Computed values

When molybdenum(VI) nitride trichloride (space group P-1) is calculated with PBEsol+DMFT, the largest paramagnetic-state d-shell local moment at long times is 0.048 Bohr magnetons and the largest instantaneous d-shell magnetic moment is 1.656 Bohr magnetons.
We ran PBEsol+DMFT on Li5CrCl8 (space group Cmmm) and found that its largest paramagnetic-state d-shell local moment at long times is 3.067 Bohr magnetons and its largest instantaneous d-shell magnetic moment is 3.225 Bohr magnetons.
We ran PBEsol+DMFT on RhCo8S8 (space group I4/mmm) and found that its largest paramagnetic-state d-shell local moment at long times is 0.139 Bohr magnetons and its largest instantaneous d-shell magnetic moment is 1.456 Bohr magnetons.
We ran PBEsol+DMFT on La3CoGa3Ge2(10-10) (space group P-62m) (film thickness 12.4 Å) and found that its largest paramagnetic-state d-shell local moment at long times is 0.279 Bohr magnetons, its largest instantaneous d-shell magnetic moment is 1.447 Bohr magnetons and its mass enhancement factor is 1.215.
When TaCo4Cu (space group F-43m) is calculated with PBEsol+DMFT, the largest paramagnetic-state d-shell local moment at long times is 0.410 Bohr magnetons and the largest instantaneous d-shell magnetic moment is 1.492 Bohr magnetons.
We ran PBEsol+DMFT on RhCo7 (space group P-6m2) and found that its largest paramagnetic-state d-shell local moment at long times is 0.779 Bohr magnetons and its largest instantaneous d-shell magnetic moment is 1.620 Bohr magnetons.
When the neutral V_Co defect in CoCuIn2 (space group P4/mmm) (32-atom host supercell) is calculated with PBEsol+DMFT, the largest paramagnetic-state d-shell local moment at long times is 0.610 Bohr magnetons and the largest instantaneous d-shell magnetic moment is 1.465 Bohr magnetons.
When Mn2Fe2NiPd2 (space group I4mm) is calculated with PBEsol+DMFT, the largest paramagnetic-state d-shell local moment at long times is 3.423 Bohr magnetons and the largest instantaneous d-shell magnetic moment is 3.614 Bohr magnetons.